| formula | system | method | Al–O bond distance in the adsorbate [Å] | C–O bond distance in the adsorbate [Å] | maximum C-N bond length within the adsorbate [Å] |
|---|---|---|---|---|---|
| Al(CH3CH(CH2)CH3)2(dmap) adsorbed on Al/Cu-terminated η2-CuAl(001) (axes b < c < a) | dmap: 1-dimethylamino-2-propoxide | rev-vdW-DF2 | 1.91 | 1.45 | 1.50 |